Q: What does DFT-HSE06 give for C on Al's site next to Ca on Al's site in alpha-Al2O3 [R-3c] (remark: C_Al–Ca_Al(-4) has rearranged away from the named sites; the host may rearrange around C_Al–Ca_Al(-4); C_Al–Ca_Al(-4) may not be converged; C_Al–Ca_Al(-6) can rearrange into a lower defect; C_Al–Ca_Al(-6) has rearranged away from the named sites; the host may rearrange around C_Al–Ca_Al(-6); C_Al–Ca_Al(-6) may not be converged)?
A: The transition level (4-/6-) above Ev is 7.29 eV and the transition level (4-/6-) below Ec is 0.81 eV.

Task: estimate the DFT-HSE06 result for fluorine substituting for oxygen in ordered Mg0.125Zn0.875O [Cm] (site 2a at 0.78 0 0.67).
Answer: donor level (+/0) above Ev 2.77 eV and donor level (+/0) below Ec 0.04 eV

Q: What does r2SCAN with HSE06 band edges give for Al on Si's site in gamma-Si3N4 [Fd-3m] (site 8a at 0.12 0.12 0.12)?
A: The acceptor level (0/-) above Ev is 0.40 eV and the acceptor level (0/-) below Ec is 4.35 eV.

Q: What does DD-RSH-CAM give for interstitial Ge in beta-GeSe2 [P21/c] (remark: further charges may be stable)?
A: The transition level (2+/0) above Ev is 1.59 eV and the transition level (2+/0) below Ec is 1.66 eV.

Task: estimate the r2SCAN+rVV10 with HSE06 band edges result for fluorine substituting for sulfur in BiIn2GaS6 [P21/m] (site 2e at 0.46 0.25 0.73) (remark: further charges may be stable).
Answer: transition level (+/-) above Ev 2.45 eV and transition level (+/-) below Ec 0.27 eV

Task: estimate the r2SCAN+rVV10 with HSE06 band edges result for the oxygen self-interstitial in GeO [Pca21] (remark: further charges may be stable).
Answer: transition level (0/2-) above Ev 1.34 eV and transition level (0/2-) below Ec 1.38 eV

Task: estimate the DFT-HSE06 result for aluminum substituting for tin in benitoite-type BaSnSi3O9 (remark: further charges may be stable).
Answer: acceptor level (0/-) above Ev 0.98 eV and acceptor level (0/-) below Ec 4.82 eV

Q: What does DD-RSH-CAM give for oxygen substituting for arsenic in Na3As [P63/mmc]?
A: The donor level (+/0) above Ev is 1.07 eV and the donor level (+/0) below Ec is 0.00 eV.

Q: What does PBE0 give for the germanium–vacancy complex (Ge_{La}–Va_{La}) in hexagonal La2O3 [P-3m1] (remark: the host may rearrange around Ge_La–v_La(+1); the host may rearrange around Ge_La–v_La(0); Ge_La–v_La can rearrange into a lower defect)?
A: The donor level (+/0) above Ev is 1.65 eV.

Q: What does r2SCAN with HSE06 band edges give for a vacant silicon site in alpha-spodumene (LiAlSi2O6) (remark: further charges may be stable)?
A: The triple donor level (3+/2+) above Ev is 0.84 eV, the triple donor level (3+/2+) below Ec is 6.70 eV, the double donor level (2+/+) above Ev is 1.38 eV, the double donor level (2+/+) below Ec is 6.16 eV, the donor level (+/0) above Ev is 2.15 eV and the donor level (+/0) below Ec is 5.40 eV.

Task: estimate the r2SCAN with HSE06 band edges result for a vacant phosphorus site in Mg2ZnP2 [P3m1] (site 1a at 0 0 0.61) (remark: further charges may be stable).
Answer: triple donor level (3+/2+) above Ev 0.10 eV, triple donor level (3+/2+) below Ec 1.55 eV, double donor level (2+/+) above Ev 0.27 eV, double donor level (2+/+) below Ec 1.38 eV, donor level (+/0) above Ev 1.22 eV and donor level (+/0) below Ec 0.43 eV

Task: estimate the DFT-r2SCAN result for the indium–lithium complex (In_{Hf}–Li_{i}) in monoclinic HfO2 (remark: some electrons of In_Hf–Li_i(-2) may be the host's own).
Answer: transition level (0/2-) above Ev 4.74 eV